With optB88-vdW//rev-vdW-DF2, we obtain for HCO adsorbed on Ru(10-15) precovered with 0.6 cymene per nm² (1.69 nm² cell, cymene: p-cymene) (remark: the same calculation in rev-vdW-DF2 missed its lab check on clean surfaces; the search may have missed a lower arrangement of the layer; the clean surface's cell may differ in width) a change in adsorption energy from the clean surface (positive if weaker) of -0.04 eV. Calculations on Mo(N(CH3)2)4 adsorbed on Mo(110) precovered with 11.4 Si per nm² (slab cell with a surface area of 1.75 nm²) with rev-vdW-DF2 (remark: this method missed its lab check on clean surfaces; includes a transfer of charge that depends on the cell, and is probably overstated; an adsorbed state may be short-lived; it binds differently on the clean surface) yield a change in adsorption energy from the clean surface (positive if weaker) of 2.51 eV. With rev-vdW-DF2, we obtain for O_ad on Cp/Rh(111) with a Cp surface density of 1.3 nm⁻² (slab cell with a surface area of 1.57 nm²) (remark: this method missed its lab check on clean surfaces; the clean surface's cell may differ in width) a change in adsorption energy from the clean surface (positive if weaker) of -0.01 eV. With rev-vdW-DF2, we obtain for Ni(CH2CHCH2)Cp adsorbed on Al/Ni-terminated NiAl(110) precovered with 12.8 Al per nm² (slab cell with a surface area of 0.94 nm²) (remark: this method missed its lab check on clean surfaces; it binds differently on the clean surface) a change in adsorption energy from the clean surface (positive if weaker) of -0.17 eV.